Calculated properties

BLYP predicts that the (100) surface of HfZrNb2Sn2 (space group I4mm) (4.0 Å film) has a density of states within about 0.2 eV of the Fermi level of 1.372 states/eV per atom.